- gaseous AlF3(PMe3), name: trifluoro(trimethylphosphine)aluminium: ωB97M-V//ωB97X-D3(BJ) (remark: the ion is at best metastable) Al 3s contribution to the orbital occupied by the extra electron in the fragmented anion 44 %, Al 3p contribution to the orbital occupied by the extra electron in the fragmented anion 33 %, F 2p contribution to the orbital occupied by the extra electron in the fragmented anion 13 %, proportion of the fragmented anion's extra-electron orbital not accounted for by shells occupied in the isolated atoms 8 %, √⟨r²⟩ for the orbital holding the added electron in the fragmented anion 1.9 Å